Formula	Space group	Case	Functional	Remark	Result
rhombohedral Ga1 In1 Mg1 O4	R3m	(11-20) face, 6.7 Å thick film	DFT (PBE)	-	ionisation energy 6.2 eV
Zr2Ta5C7	P-1	Hf substituting for Ta (site 1 of 3), 1 in 10	PET-OMat-S (machine-learned potential)	-	substitution energy E_sub -0.9 eV
monoclinic ordered YSc0.5In0.5N2	Cm	Ba_Y (site 2 of 2), Ba doping level: 25%	r2SCAN meta-GGA	-	net spin magnetic moment per cell 1 Bohr magnetons; highest spin magnetic moment among all atomic sites 0.354 Bohr magnetons
gamma-CuI	F-43m	(110) surface, 10.5 Å film	optB86b-vdW+U	doubtful: it includes the strain energy of another functional's geometry	surface energy per unit area 0.3 J/m2
orthorhombic Al1 As1 Ga2 Sb2	Imm2	(010) face, 8.5 Å thick film	DFT (PBEsol)	-	⟨dNN⟩ 2.550 Å; height difference between the highest and lowest nuclei in the film 7.002 Å; shortest interatomic distance d_min 2.444 Å
Hg2ZnS2Se	P3m1	(11-20) surface, 10.4 Å film	HSE06+D4	-	conduction band minimum below the vacuum level 4.5 eV
orthorhombic lithium metatantalate	Cmcm	(010) face, 3.8 Å thick film	PET-OMat-S+D3(BJ) (machine-learned potential)	-	surface energy per unit area 3.0 J/m2
tetragonal C1 N2 Ti2 Zr1	I4mm	(110) face, 6.5 Å thick film	DFT (PBEsol)	-	surface energy per unit area 1.6 J/m2